Simulation summary

According to r2SCAN on r2SCAN+rVV10 geometries, a surface O atom (bonded to H and Si, and to Al of the adsorbate; donating an H bond to O; 0.1 Å below the adsorbate-free surface's top heavy atom) beside intact adsorbed AlHMe2 on amorphous SiO2 with 4.1 OH per nm² (coverage 0.69 per nm²) (remark: one small patch, and a learned potential made the glass; the surface is metastable, as it has a lower form; at best metastable, as a reacted form is lower) has a Bader charge of O (ground state) of -1.57 e and a Bader charge of O (with the core hole, counting its charge) of -0.92 e.